First-principles data

| Compound | Symmetry | Method | Volume [A^3/atom] |
|---|---|---|---|
| ordered W0.75Mo0.25N | #25 | r2SCAN | 10.2 |